DFT results

amorphous SiO2 with 4.1 OH per nm², carrying the product of O-H* + Mo(cht)(CO)3 → O-Mo(CO)3(cht·H)*, reaction Mo(CO)3(cht·H)* + H2 → MoH(CO)3* + cht·H2, lateral cell area 1.45 nm², under 10 Pa of gas by transition-state theory on optB88-vdW//r2SCAN+rVV10 (remark: not checked against measurements; one patch of a glass that a learned potential made; the slab has a lower form) -> Arrhenius activation energy at 250 °C, relative to the adsorbed state 1.15 eV, log10 k_fwd (k_fwd in s⁻¹, adsorbed reactant) at 250 °C -0.7, log10 of the reverse rate constant in s⁻¹ at 250 °C 5.8, Arrhenius activation energy for desorption of the gaseous product at 250 °C 1.16 eV, log10 k_des (k_des in s⁻¹) for the gaseous product at 250 °C 7.4, log10 of the reaction probability at 250 °C -13.1